DFT results

Q: What does RPBE on rescaled rev-vdW-DF2 geometries give for subsurface phosphorus occupying an interstitial position in Mo(110) (1.8 P nm⁻², minimum-energy site for 2.15 Å ≤ depth ≤ 4.3 Å) (remark: the same calculation in rev-vdW-DF2 missed its lab check on pure metals; in this small cell a structure with slid planes lies lower)?
A: The incorporation energy of P with μ_P = E(PH3) − 3/2 E(H2) (gas-phase molecules, negative when exothermic) is 4.11 eV and the E_rel with respect to P_ads is 6.16 eV.

Q: What does RPBE on rescaled rev-vdW-DF2 geometries give for subsurface C interstitial at the Al-terminated NiAl(100) surface (1.5 C nm⁻², minimum-energy site for 2.15 Å ≤ depth ≤ 4.3 Å) (remark: the same calculation in rev-vdW-DF2 missed its lab check on pure metals; the clean slab may be magnetic)?
A: The carbon absorption energy from CH4 gas with release of 2 H2 to the gas phase (positive = endothermic) is 4.18 eV.

Q: What does BEEF-vdW on rescaled rev-vdW-DF2 geometries give for Cl at a subsurface interstitial site of the Al/Co-terminated CoAl(110) surface (1.5 Cl nm⁻², minimum-energy site for 2.15 Å ≤ depth ≤ 4.3 Å) (remark: the same calculation in rev-vdW-DF2 missed its lab check on pure metals; magnetic, but relaxed without spin)?
A: The Cl absorption energy relative to gas-phase HCl − ½ H2 (negative = exothermic) is 7.18 eV and the E_rel with respect to Cl_ads is 8.50 eV.

Q: What does RPBE on rescaled rev-vdW-DF2 geometries give for S at a subsurface interstitial site of the Si/Ti-terminated Ti5Si3(0001) surface (2.1 S nm⁻², minimum-energy site for 2.15 Å ≤ depth ≤ 4.3 Å) (remark: the same calculation in rev-vdW-DF2 missed its lab check on pure metals)?
A: The reaction energy for H2S(g) → S(absorbed) + H2(g) (negative if exothermic) is -2.30 eV and the E_rel with respect to S_ads is 0.37 eV.